DFT results

Compound  Symmetry  Case  Theory  Remark  Result
Ti$_2$Zr$_2$MoC$_5$  R3m, No. 160  +3% equibiaxial strain in (0001)  RPBE  -  electronic density of states near the Fermi level (within about 0.2 eV) 0.286 states/eV per atom
PtCuAl$_3$  I4mm, No. 107  -  GGA-PBEsol  -  electronic density of states near the Fermi level (within about 0.2 eV) 0.301 states/eV per atom
Ti$_3$VSi$_4$  Pmmm, No. 47  -2.4% uniaxial deformation along [100]  GGA-PBE  -  electronic density of states near the Fermi level (within about 0.2 eV) 0.584 states/eV per atom
WN  P6$_3$/mmc, No. 194  -  GGA-PBEsol  -  electronic density of states near the Fermi level (within about 0.2 eV) 0.304 states/eV per atom
Pt$_3$Pb$_2$TeS  R3m, No. 160  biaxially strained by +1.5% in the (0001) plane, cell otherwise fixed  GGA-PBE  doubtful  electronic density of states near the Fermi level (within about 0.2 eV) 0.257 states/eV per atom
BiRuO$_3$  P4mm, No. 99  -  PBE+U  -  electronic density of states near the Fermi level (within about 0.2 eV) 0.481 states/eV per atom
Sn$_2$SSe$_2$Te  P3m1, No. 156  under 8 GPa  r²SCAN+D3(BJ)-ATM+SOC  -  electronic density of states near the Fermi level (within about 0.2 eV) 0.494 states/eV per atom
CoFe  P$\bar{6}$m2, No. 187  uniaxial ε_[0001] = +2%, ε$_⊥$ = 0  GGA-PBE  doubtful  electronic density of states near the Fermi level (within about 0.2 eV) 1.915 states/eV per atom; Fermi-surface average of v$_F$ 2.396 10⁵ m/s; strain-induced change in total energy 6.405 meV/atom; uniaxial normal stress (compression negative) 10.01 GPa
CdSnO$_2$  P4/nmm, No. 129  -  rev-vdW-DF2  -  electronic density of states near the Fermi level (within about 0.2 eV) 0.189 states/eV per atom
VMnN  I41md  +4.5% uniaxial strain along [100]  GGA-PBE  doubtful  electronic density of states near the Fermi level (within about 0.2 eV) 0.567 states/eV per atom; spin polarization P close to the Fermi level -22.18 %; maximum site-projected spin moment 1.838 Bohr magnetons; strain-induced change in total energy 17.05 meV/atom; uniaxial normal stress (compression negative) 11.57 GPa
Sr$_2$CuCl$_4$I$_2$  I4/mmm, No. 139  under 4.5 GPa  LDA  -  electronic density of states near the Fermi level (within about 0.2 eV) 0.259 states/eV per atom
marcasite-type NiAs$_2$  -  -0.8% equibiaxial strain in (001)  WC  -  electronic density of states near the Fermi level (within about 0.2 eV) 0.388 states/eV per atom; strain-induced change in total energy 1.164 meV/atom; mean in-plane stress σ$_∥$ (positive = tensile) -1.587 GPa
TiS$_2$  P$\bar{3}$m1, No. 164  -  PBE+D3(BJ)  -  electronic density of states near the Fermi level (within about 0.2 eV) 0.176 states/eV per atom; Fermi-surface average of v$_F$ 3.320 10⁵ m/s
PtCu3  Pm-3m  -  PW91  -  electronic density of states near the Fermi level (within about 0.2 eV) 0.417 states/eV per atom; G$_{VRH}$ 50.10 GPa; modulus of elasticity (Hill average) 136.2 GPa; elastic constant C$_{11}$ 199.0 GPa; elastic constant C$_{12}$ 142.4 GPa; elastic constant C$_{44}$ 73.36 GPa
B2 TiNi  -  -  revPBE  -  electronic density of states near the Fermi level (within about 0.2 eV) 1.426 states/eV per atom
Al$_3$RhN  Pm$\bar{3}$m, No. 221  -  GGA-PBE  -  electronic density of states near the Fermi level (within about 0.2 eV) 0.274 states/eV per atom; G$_{VRH}$ 43.37 GPa; modulus of elasticity (Hill average) 119.5 GPa; elastic constant C$_{11}$ 191.8 GPa; elastic constant C$_{12}$ 149.1 GPa; elastic constant C$_{44}$ 69.49 GPa
PdNb2S3Se3  Cm  +1.6% uniaxial strain along [010]  vdW-DF2  -  electronic density of states near the Fermi level (within about 0.2 eV) 0.180 states/eV per atom; strain-induced change in total energy 2.333 meV/atom; uniaxial normal stress (compression negative) 1.870 GPa
CaIr$_2$  Fd$\bar{3}$m, No. 227  at the lattice parameters of SrIr$_2$  GGA-PBEsol  -  electronic density of states near the Fermi level (within about 0.2 eV) 1.044 states/eV per atom
AlPAs$_2$  P$\bar{3}$m1, No. 164  at the lattice parameters of AlBAs$_2$  GGA-PBEsol  -  electronic density of states near the Fermi level (within about 0.2 eV) 0.396 states/eV per atom
Mg4N  Pm-3m  -  GGA-PBEsol  -  electronic density of states near the Fermi level (within about 0.2 eV) 0.375 states/eV per atom
Ti$_4$NbN$_5$  R$\bar{3}$m, No. 166  -  GGA-PBE  -  electronic density of states near the Fermi level (within about 0.2 eV) 0.381 states/eV per atom
Mo$_2$VN$_3$  P$\bar{3}$m1, No. 164  under 1.5 GPa  LAK  -  electronic density of states near the Fermi level (within about 0.2 eV) 0.634 states/eV per atom
CuGeO$_2$  P4/nmm, No. 129  -  vdW-DF-C09  -  electronic density of states near the Fermi level (within about 0.2 eV) 0.311 states/eV per atom
HfZrNb2N4  Pmm2  +2% biaxial strain in the (001) plane, other dimensions held  GGA-PBEsol  -  electronic density of states near the Fermi level (within about 0.2 eV) 0.441 states/eV per atom; strain-induced change in total energy 18.84 meV/atom; mean in-plane stress σ$_∥$ (positive = tensile) 13.41 GPa